Formula, Space group, System, Theory, Result
Mg5Sn2, C2/c, -, HSE06, electronic DOS in a window of about ±0.4 eV centered on the Fermi energy 0.336 states/eV per atom
Ca2PdAl3, R-3m, "Ga substituting for Al, 1 in 12", HSE06, electronic DOS in a window of about ±0.4 eV centered on the Fermi energy 0.393 states/eV per atom
Co2NiAgAl4 intermetallic, #12, "Zn(Co) center, 1 in 8", PBEsol, electronic DOS in a window of about ±0.4 eV centered on the Fermi energy 0.469 states/eV per atom; degree of spin polarisation around E_F -0.78 %; total magnetization of the cell 0.603 μB; highest spin magnetic moment among all atomic sites 0.165 μB
Li4Pt3Si (lithium platinum silicide), #155, "Bi(Si) center, 1 in 4", PBEsol, electronic DOS in a window of about ±0.4 eV centered on the Fermi energy 0.273 states/eV per atom
Y5TeSe5, #2, "neutral V(Y) center (site 2 of 3), 33-atom cell", HSE06, electronic DOS in a window of about ±0.4 eV centered on the Fermi energy 0.263 states/eV per atom
Y2Ni4GeSb3, #115, "Sn(Sb) center (4-fold site), 1 in 12", r²SCAN, electronic DOS in a window of about ±0.4 eV centered on the Fermi energy 0.460 states/eV per atom
Co3Sn7 intermetallic, #229, "neutral V(Co) center, 40-atom cell", HSE12, electronic DOS in a window of about ±0.4 eV centered on the Fermi energy 0.323 states/eV per atom
V2Pt3 intermetallic, #139, -, r²SCAN, electronic DOS in a window of about ±0.4 eV centered on the Fermi energy 0.751 states/eV per atom
Zr8In2C3N3, #164, "neutral V(Zr) center (next to 6 N), 48-atom cell", PBEsol, electronic DOS in a window of about ±0.4 eV centered on the Fermi energy 0.319 states/eV per atom
AgCu2, I4/mmm, -, LDA, electronic DOS in a window of about ±0.4 eV centered on the Fermi energy 0.279 states/eV per atom
LaInAl intermetallic, #157, "neutral In(Al) center (next to 6 In and 3 La), 27-atom cell", HSE06, electronic DOS in a window of about ±0.4 eV centered on the Fermi energy 0.483 states/eV per atom
TiPd5Sb (titanium palladium antimonide), #123, "neutral V(Ti) center, 28-atom cell", r2SCAN+D3(BJ), electronic DOS in a window of about ±0.4 eV centered on the Fermi energy 0.335 states/eV per atom
Ti2Co intermetallic, #140, "neutral V(Ti) center, 24-atom cell", HSE06, electronic DOS in a window of about ±0.4 eV centered on the Fermi energy 0.736 states/eV per atom
HfZrAsP, #187, "Cl(P) center, 1 in 8", SG4, electronic DOS in a window of about ±0.4 eV centered on the Fermi energy 0.325 states/eV per atom
1T-VS2, P-3m1, "C substituting for S, 1 in 18", HSE06+D3(BJ), electronic DOS in a window of about ±0.4 eV centered on the Fermi energy 0.169 states/eV per atom; degree of spin polarisation around E_F 78.09 %; total magnetization of the cell 7.053 μB; highest spin magnetic moment among all atomic sites 1.316 μB
In8As3Sb5, #2, -, PBEsol, electronic DOS in a window of about ±0.4 eV centered on the Fermi energy 0.542 states/eV per atom; G_VRH 16.50 GPa; Hill-averaged Young's modulus 45.32 GPa; polycrystalline Poisson's ratio ν (Hill average) 0.373